Simulation summary

Within GGA-PBEsol, Hg4SiGe3S4 [Cm] is found to have an enthalpy of mixing ΔH_mix from the Pmn21 end members HgGeS and HgSiS of -1.443 meV atom⁻¹.